r2SCAN gives Ag on Hf's site in HfZrO4 (space group P21) (an ordered alloy) (remark: the spin is unsure) an unpaired-electron count n_unp at a net charge of +1 of 0.0, an unpaired-electron count n_unp at a net charge of 0 of 1, an unpaired-electron count n_unp at a net charge of -1 of 0.0, an unpaired-electron count n_unp at a net charge of -2 of 1, an unpaired-electron count n_unp at a net charge of -3 of 0.0 and an on-site magnetic moment of Ag in the 0 charge state, integrated over the PAW sphere of 0.23 Bohr magnetons.
HSE06 on r2SCAN geometries gives a Zn atom (neighbours O at 1.87, 1.89 and 1.90 Å; nearest metal Zn at 2.72 Å; 3.52 Å from the defect) at interstitial H (charge +1; as a hydroxyl; nearest metals Zn at 2.3 Å, Zn at 2.5 Å, In at 2.6 Å, In at 2.9 Å and Zn at 2.9 Å) in In-Zn-O in the amorphous phase (In:Zn at. ratio 1:3) (remark: such values missed their lab check; a learned potential made the glass; includes a lasting rearrangement of the glass) a ⁶⁷Zn quadrupole coupling constant (C_Q) of 55.6 MHz and an asymmetry parameter η of the electric field gradient tensor of 0.24.